DFT results

zinc-blende ZnSe, Se vacancy defect, net spin 1 μB at charge +1 and 0 μB at charge 0 | DFT-r2SCAN (remark: one charge is never the lowest (negative U)) | mass-weighted displacement ΔQ between the charge states (+1/0): 13.06 amu^½ Å | largest displacement of an atom between the charge states (+1/0): 0.96 Å